Simulation summary

1. polar orthorhombic (Pca21) Hf0.5Zr0.5O2 with Al on 6.25% of the cation sites and compensating vacancies on 1.56% of the O sites, clamped to the polar phase's (001) plane at +3% biaxial strain, in its own lowest orientation, one quasi-random Hf15Zr15Al2O63 cell: HSE06 on r2SCAN+rVV10 geometries (remark: not checked against measurements) energy with respect to the monoclinic-phase film 89.8 meV per formula unit
2. scandium aluminum nitride (ScAl7N8) [No. 8], C-on-N substitution (C_N), an ordered alloy, on the 4b site with 3 Al + 1 Sc neighbours at a mean 1.91 Å: DFT-HSE06 (remark: not checked against measurements) zero-phonon line for electron capture in charge state 0 2.95 eV, relaxation energy for electron capture in charge state 0 0.78 eV, average phonon energy for electron capture in charge state 0 73 meV, Huang–Rhys factor (lower bound) for electron capture in the 0 charge state 10.6, classical activation energy for non-radiative electron capture by a centre of charge 0 1.52 eV, luminescence band maximum for radiative capture of an electron by the defect with charge 0 2.17 eV
3. bare Ru(0001), N atom (in H3N2; bonded to 2 H and N, and to Ru of the surface) of the adsorbed product of the step N2H4 → NHNH2* + H* (N2H4 dissociates at a bond to H), coverage 0.99 per nm²: RPBE ΔSCF on r2SCAN+rVV10 geometries (remark: the product may have lower forms) nitrogen 1s electron binding energy below the Fermi level after calibration against a single experimental peak 400.47 eV
4. β-trisilicon tetranitride, O–O complex (O_i–O_i), charge 0, on the N site with 3 Si at 1.73 to 1.74 Å: DFT-r2SCAN (remark: such values missed their lab check) initial-state N 1s BE shift vs. pristine bulk (one atom at 2.9 Å from the defect center, lower-valued of 2 distinct environments there) -0.56 eV, initial-state N 1s core-level binding energy shift relative to the pristine crystal for an atom 2.9 Å from the defect center (higher value of 2 inequivalent site types at that distance) -0.38 eV, initial-state N 1s BE shift vs. pristine bulk (one atom at 3.1 Å from the defect center, lower-valued of 2 distinct environments there) -0.36 eV, initial-state N 1s core-level binding energy shift relative to the pristine crystal for an atom 3.1 Å from the defect center (higher value of 2 inequivalent site types at that distance) 0.16 eV, initial-state Si 2p core-level shift ΔE_B with respect to the perfect crystal for the atom at 3.2 Å from the defect centre -0.10 eV, initial-state N 1s core-level shift ΔE_B with respect to the perfect crystal for the atom at 3.3 Å from the defect centre -0.02 eV
5. amorphous oxide with a metal composition of In:Ga:Zn = 1:1:4, In atom (neighbours O at 2.07, 2.08, 2.18, 2.19 and 2.23 Å; nearest metal Zn at 2.98 Å; 4.87 Å from the defect) at an O vacancy (charge +1; the missing O was bonded to 4 Zn; nearest metals Zn at 2.0 Å, Zn at 2.1 Å, Zn at 2.2 Å, Zn at 3.2 Å and Zn at 3.3 Å): DFT-r2SCAN (remark: a learned potential made the glass; this form is never the stable one in HSE06) l = 0 component of the spin population in the atom's PAW augmentation sphere 0.002 electrons, atomic p spin population (PAW sphere) 0.001 electrons, l = 2 spin population in the atom's PAW augmentation sphere 0.000 electrons
6. gaseous SnF4(OH2), name: aquatetrafluorotin: ωB97M-V//ωB97X-D3(BJ) Sn 5s weight in the excess-electron MO of the fragmented anion 44 %, F 2p weight in the excess-electron MO of the fragmented anion 33 %, Sn 5p weight in the excess-electron MO of the fragmented anion 18 %, fraction of the fragmented anion's excess-electron orbital lying outside the occupied free-atom shells 5 %, root-mean-square (RMS) radius of the attached electron's orbital in the fragmented anion 1.8 Å
7. oxygen vacancy in 3:2:1 amorphous In-Ga-Zn oxide (In:Ga:Zn cation ratio), mean over samples: r2SCAN + transition-state theory (remark: a learned potential made the glass; not checked against measurements) log10 of the defect diffusion coefficient in cm²/s for charge state +2 at 100 °C -17.9, log10 of the defect diffusion coefficient in cm²/s for charge state +2 at 200 °C -14.4, log10 of the defect diffusion coefficient in cm²/s for charge state +2 at 300 °C -12.2, log10 of the defect diffusion coefficient in cm²/s for charge state +2 at 400 °C -10.6
8. I loss from TaI3⁺ to give TaI2⁺ in the gas phase: ωB97M-V//ωB97X-D3(BJ) (remark: not checked against measurements; includes a large, rough spin-orbit shift) energy change on dissociation at 0 K 3.54 eV
9. Zn substituting for Al at the Σ5 (210)[001] symmetric tilt grain boundary in L12 Al3Sc, 0.89 solute atoms per nm²: DFT-PBEsol (remark: not checked against measurements) segregation energy at the most favourable site relative to the corresponding bulk Al3Sc site, negative if bound -0.28 eV
10. the aqueous cleavage of the Ge-Si bond of GeH2(SiH3)-SiH3 (a cluster model of SiGe) by NH3, 3 further explicit waters, etchant at 1 mol/L, direct path with no adduct: ωB97M-V/SMD//B3LYP-D4 (remark: this method missed its lab check; ωB97M-V's barriers for Ge and SiGe are far above those from measured etch rates) Gibbs free energy barrier at 25 °C (largest rise from the reactants or any preceding minimum) 176.1 kJ mol⁻¹, log10 of the pseudo-first-order Eyring rate constant per bond in s⁻¹ at 25 °C and 1 mol/L etchant -18.1, log k_2 (Eyring, per bond, k_2 in M⁻¹ s⁻¹, 25 °C, infinite dilution) -18.1
11. HfCoAs [Pnma], r2SCAN structure, axes b < a < c: PBEsol + Boltzmann transport with a constant relaxation time (remark: the same calculation in r2SCAN missed its lab check on Hall coefficients for a constant mean free path; its Fermi surface is small, so slight doping could change this greatly) 295 K ordinary Hall coeff. (low field, B along a, − for electrons, + for holes) -245 ×10⁻¹⁰ m³/C, ordinary Hall coefficient R_0 at 295 K in a weak field parallel to b (negative for electron-like carriers) -16.3 ×10⁻¹⁰ m³/C, R_H (ordinary, B → 0, B ∥ c, T = 295 K, negative if electron-like) 162 ×10⁻¹⁰ m³/C, directional mean of the ordinary Hall coefficient for ω_cτ ≪ 1 at 295 K (R_H < 0 for electrons) -33.0 ×10⁻¹⁰ m³/C
12. MoSi2(10-11) surface reaction SiCl2I2* → SiCl2I* + I* (hexagonal crystal structure, Si-terminated slab): harmonic transition-state theory on optB88-vdW//rev-vdW-DF2 (remark: the same calculation in rev-vdW-DF2 missed its lab check on barriers; the surface itself rearranges) log10 of the rate constant of the forward reaction in s⁻¹ at 200 °C 7.6, log10 of the rate constant of the forward reaction in s⁻¹ at 300 °C 8.5, log10 of the rate constant of the forward reaction in s⁻¹ at 400 °C 9.1, base-10 logarithm of the per-site reverse rate constant in s⁻¹ at 300 °C and unit coverages -2.6, log₁₀ of the surface reaction probability per collision from the gas phase at 300 °C -2.5